Computed values

In5P3S3 (Pm), Pb-for-In substitution (PbIn) (next to 1 P and 3 S), 1 in 15 | PBEsol | substitutional energy 1.36 eV
MgSr2TeO6 (C2/m), Cl-for-O substitution (ClO) (5-fold site), 1 in 24 | r2SCAN+rVV10 (remark: doubtful: it includes the strain energy of another functional's geometry) | substitutional energy 4.23 eV
SnTa3 (Pm-3n), Ni-for-Ta substitution (NiTa), 1 in 24 | HSE06 | substitutional energy 0.36 eV
Pd2Si (P31m), Al substituting for Pd (4-fold site), 1 in 18 | PBEsol (remark: doubtful) | substitutional energy 1.25 eV
Sn3GeSi6 (Cm), Ga substituting for Sn (site 1 of 3), 1 in 9 | r2SCAN | substitutional energy -0.10 eV
B2 InRh, Ta-for-Rh substitution (TaRh), 1 in 16 | SG4 | substitutional energy 2.36 eV
Ti3AlC (R-3m), W substituting for Al, 1 in 7 | HSE06 | substitutional energy 1.43 eV
TiZrHf2Se8 (C2/m), Bi-for-Hf substitution (BiHf), 1 in 8 | rVV10 | substitutional energy 3.38 eV
SnPt3S5Te3 (P1), P substituting for Te (site 3 of 3), 1 in 6 | rVV10 | substitutional energy 0.51 eV
Ta3Nb3W2C4 (P3m1), B substituting for C (next to 3 Nb and 3 W), 1 in 16 | r2SCAN+SOC (remark: doubtful: it includes the strain energy of another functional's geometry) | substitutional energy 0.10 eV
HgCdMg2Se4 (P3m1), In-for-Cd substitution (InCd), 1 in 4 | PET-OMat-S (machine-learned potential) | substitutional energy 0.42 eV
Ge5Si9C2 (Cm), Pb-for-Si substitution (PbSi) (site 6 of 9), 1 in 27 | r2SCAN | substitutional energy 1.67 eV
Co6HfGe4Si2 (P312), Pb-for-Ge substitution (PbGe) (site 1 of 3), 1 in 12 | r2SCAN+rVV10 | substitutional energy 2.94 eV
RuV5Ge2 (P-4m2), Pd-for-Ru substitution (Pd_Ru), 1 in 4 | r2SCAN | substitutional energy 1.07 eV
BiAs3Se6 (P2_1/m), Sb-for-Se substitution (SbSe) (site 2 of 6), 1 in 24 | PBEsol | substitutional energy 1.11 eV
Co2Hf5Sb (Fmmm), Mo-for-Hf substitution (MoHf) (3-fold site), 1 in 20 | TM (remark: doubtful: it includes the strain energy of another functional's geometry) | substitutional energy 1.09 eV
CuRb2Br3 (Pnma), Cl-for-Br substitution (ClBr) (site 1 of 3), 1 in 24 | r2SCAN+D3(BJ)-ATM (remark: doubtful: it includes the strain energy of another functional's geometry) | substitutional energy -0.29 eV
tetragonal PbTiO3 (P4mm), Mn substituting for Ti, 1 in 8 | HSE06 (remark: doubtful: it includes the strain energy of another functional's geometry) | substitutional energy 5.59 eV
niobium pentaiodide (P2_1/c), S-for-I substitution (SI) (site 2 of 5), 1 in 20 | LDA | substitutional energy 1.00 eV
SnMn3Ge2 (P6/mmm), Si-for-Ge substitution (SiGe), 1 in 12 | MACE-MPA-0 (machine-learned potential) | substitutional energy -0.24 eV
TiAl3-type Pt3V, As-for-Pt substitution (As_Pt) (site 2 of 2), 1 in 24 | HSE06 | substitutional energy -0.41 eV
Y6PtIn2 (P-62m), Zr substituting for Y (14-fold site), 1 in 18 | PBEsol | substitutional energy 0.31 eV
Zn5Cd3Te8 (Cm), Sb-for-Te substitution (SbTe) (site 6 of 8), 1 in 24 | LDA (remark: doubtful: it includes the strain energy of another functional's geometry) | substitutional energy 1.39 eV
Al7Ag5 (Pm), Pt-for-Ag substitution (PtAg) (site 4 of 5), 1 in 10 | LDA (remark: doubtful: it includes the strain energy of another functional's geometry) | substitutional energy -1.96 eV